Computed values

crystal	symmetry	method	me* [m₀]
tetragonal LaOPZn	P4/nmm	HSE06 with spin-orbit coupling where it matters, over all directions	0.27
rhombohedral CdIn4P4S	R3m	HSE06 with spin-orbit coupling where it matters, over all directions	0.11
monoclinic AgCd2GaTe4	Cm	HSE06 with spin-orbit coupling where it matters, over all directions	0.11
tetragonal Ga4GeSb2Se	I-4	r²SCAN, without spin-orbit coupling, over all directions	0.06